Computed values

Compound & Space group & Case & Method & Remark & Surface energy [J/m²] \\
\hline
Ni2CuGe4 & R-3m & (10-11) surface, 9.8 Å film & SevenNet-0 (machine-learned potential) & - & 0.6 \\
BaSrNCl & R3m & (11-20) surface, 7.9 Å film & r²SCAN & - & 0.6 \\
Ni$_{4}$Pd$_{3}$(11-20) surface & R3m & slab thickness = 6.6 Å & MEAM (force field) & - & 1.7 \\
SnAu$_{2}$(001) surface & I4/mmm & slab thickness = 12.7 Å & PET-OMAD-S (machine-learned potential) & - & 1.1 \\
CdSr$_{2}$Sb$_{2}$(100) surface & Cmc2$_{1}$ & slab thickness = 9.5 Å & PBEsol & - & 0.8 \\
Na2TlPO4 & I-42m & (100) surface, 5.6 Å film & HSE06 & - & 0.3 \\
Zn$_{2}$MgS$_{2}$Te(100) surface & Imm2 & slab thickness = 6.0 Å & r²SCAN & - & 0.4 \\
Al$_{4}$CoRhRu$_{2}$(11-20) surface & R3m & slab thickness = 8.3 Å & LDA & doubtful: it includes the strain energy of another functional's geometry & 2.6 \\
GaCaLiN$_{2}$(010) surface & P2$_{1}$/c & slab thickness = 13.8 Å & r²SCAN & - & 1.4 \\
CoRuSc$_{2}$(110) surface & Fm-3m & slab thickness = 4.4 Å & PBEsol+SOC & doubtful: it includes the strain energy of another functional's geometry & 1.9 \\
Pb$_{2}$Lu(100) surface & I4/mmm & slab thickness = 11.5 Å & r2SCAN+SOC & - & 0.7 \\
Cu$_{4}$Pd$_{4}$Mn(110) surface & I4/mmm & slab thickness = 11.1 Å & PBEsol & - & 1.8 \\
MoW$_{2}$Ta$_{3}$(100) surface & P2/m & slab thickness = 8.4 Å & vdW-DF3-opt2 & doubtful: it includes the strain energy of another functional's geometry & 3.5 \\
Zn$_{3}$Hf$_{2}$(001) surface & Cmcm & slab thickness = 4.2 Å & PBEsol & - & 1.7 \\
Pt10GeSi4 & C2/m & (100) surface, 10.2 Å film & MS1 & doubtful: it includes the strain energy of another functional's geometry & 1.7 \\
L12 AlPt$_{3}$(311) surface & - & slab thickness = 4.7 Å & PBEsol & - & 2.2 \\